Computed values

With HSE06, we obtain for Na2CaTeS4 (Imma) a calculated minimum direct energy gap of 1.72 eV, a calculated SOC-corrected band gap of 1.08 eV and a calculated minimum vertical band gap in the presence of SOC of 1.64 eV.

Calculations on Cs2CuHgCl6 (I4/mmm, no. 139) with r²SCAN+rVV10 shifted to the HSE06 gap yield a long-wavelength index of refraction of 1.95, an optical dielectric constant of 3.80, a n at 589 nm of 2.15, a birefringence Δn at long wavelengths of 0.062, a birefringence value (Δn) at λ = 589 nm of 0.212 and a photon energy at which the direct absorption coefficient reaches 1 μm⁻¹ of 2.33 eV.

Calculations on V2Ni3Rh3 (Pmmm, no. 47) with r2SCAN yield a volume-normalised absorption cross-section of a small spherical particle in water over 400–700 nm of 6.9 μm²/μm³ and a volume-normalised absorption cross-section of a small spherical particle in water over 700–1350 nm of 2.0 μm²/μm³.

Calculations on Cs3RbMg2Br8 (P-3m1, no. 164) with r²SCAN+rVV10 yield a calculated minimum direct energy gap of 4.77 eV.